First-principles data

Task: estimate the r²SCAN result for Au<sub>2</sub>PtBa<sub>4</sub> (space group C2/m).
Answer: VLT (10 nm film) 64 %, hyperbolic bandwidth 0.00 eV and interband ε<sub>2</sub> averaged over 800–2500 nm 23

Q: What does r2SCAN+rVV10 give for Bi<sub>4</sub>InCa (space group Cmcm)?
A: The L* (CIELAB colour) is 90, the colour parameter a* is 0.00, the b* (CIELAB color) is 7 and the C* (CIELAB color) is 7.